First-principles data

monoclinic CsAlF4·2H2O (C2/c, #15), free carriers (electrons)
functional: r²SCAN with spin–orbit coupling
Seebeck coefficient at 300 K (doping 1e+18 per cm³): -406 μV/K
Seebeck coefficient at 300 K (doping 1e+19 per cm³): -215 μV/K
Seebeck coefficient at 300 K (doping 1e+20 per cm³): -69 μV/K

monoclinic LiNdP4O12 (lithium neodymium tetraphosphate) (C2/c, #15), at 600 K
functional: r2SCAN meta-GGA
lattice thermal conductivity: 1.8 W/(m K)
isotopically pure lattice thermal conductivity: 1.8 W/(m K)
lattice thermal conductivity in 100 nm grains: 1.6 W/(m K)
lattice thermal diffusivity: 0.67 mm²/s
isochoric heat capacity: 2.75 MJ/(m³ K)
heat capacity weighted anharmonic linewidth percent of frequency: 3.8

monoclinic CaLaCrTiO6 (Pc, #7), at 300 K
functional: r²SCAN+U
cubic forces at classical thermal displacements percent of harmonic: 13
four phonon percent of heat carrying phonons scattering: 6
tunnelling percent of conductivity: 13

τ-boride Ti3Ni20B6
functional: r2SCAN meta-GGA
remark: without LO-TO splitting
top optical phonon: 571 cm-1

BaCa2Ti2H14 (I4/mmm)
functional: r2SCAN meta-GGA
static permittivity: 11.9

orthorhombic MgZr2O5 (Cmcm, #63), p-type carriers
functional: r²SCAN with spin–orbit coupling
Seebeck coefficient at 300 K (doping 1e+18 per cm³): 678 μV/K
Seebeck coefficient at 300 K (doping 1e+19 per cm³): 480 μV/K
Seebeck coefficient at 300 K (doping 1e+20 per cm³): 284 μV/K
Seebeck coefficient at 300 K (doping 1e+21 per cm³): 111 μV/K

cubic GaCr5Se8 (F-43m, #216)
functional: r2SCAN meta-GGA
vibrational free energy (50 K): 32 meV/atom
vibrational free energy (100 K): 29 meV/atom
vibrational free energy (200 K): 11 meV/atom
vibrational free energy (298 K): -17 meV/atom
vibrational free energy (600 K): -148 meV/atom
vibrational free energy (1000 K): -379 meV/atom

orthorhombic Zr3N2 (Immm, #71)
functional: r2SCAN meta-GGA
energy of formation: -1.60 eV/atom

Y2HfO5 (Cmcm), holes
functional: HSE06 with spin–orbit coupling
Seebeck coefficient at 300 K (doping 1e+18 per cm³): 646 μV/K
Seebeck coefficient at 300 K (doping 1e+19 per cm³): 449 μV/K
Seebeck coefficient at 300 K (doping 1e+20 per cm³): 257 μV/K
Seebeck coefficient at 300 K (doping 1e+21 per cm³): 102 μV/K

orthorhombic Li2TaO3 (Immm, #71)
functional: r2SCAN meta-GGA
energy of formation: -2.57 eV/atom

triclinic SrBi6O4(PO4)4 (P-1, #2), free carriers (electrons)
functional: r²SCAN with spin–orbit coupling
Seebeck coefficient at 300 K (doping 1e+18 per cm³): -681 μV/K
Seebeck coefficient at 300 K (doping 1e+19 per cm³): -482 μV/K
Seebeck coefficient at 300 K (doping 1e+20 per cm³): -285 μV/K
Seebeck coefficient at 300 K (doping 1e+21 per cm³): -95 μV/K

high-temperature lanthanum borate
functional: r2SCAN meta-GGA
electron Frohlich coupling: 5.94
hole Frohlich coupling: 4.55
hole polaron binding: 271 meV
mean longitudinal polar phonon: 56 meV

triclinic K4GeO4 (potassium orthogermanate) (P-1, #2)
functional: r2SCAN meta-GGA
rms displacement along one axis at 298 K (K): 0.143 Å
rms displacement along one axis at 298 K (Ge): 0.103 Å
rms displacement along one axis at 298 K (O): 0.137 Å

monoclinic Ba2Pd(PO4)2 (C2/m, #12)
functional: r2SCAN meta-GGA
energy of formation: -2.64 eV/atom

orthorhombic SrPdO3 (Cmcm, #63), at 300 K
functional: r2SCAN meta-GGA
lattice thermal conductivity within one 100 nm grain (a): 26 W/(m K)
lattice thermal conductivity within one 100 nm grain (b): 7.2 W/(m K)
lattice thermal conductivity within one 100 nm grain (c): 12 W/(m K)

rhombohedral Bi8Te9 (R-3m, #166)
functional: r²SCAN+rVV10
mean phonon frequency (Bi): 70 cm-1
mean phonon frequency (Te): 90 cm-1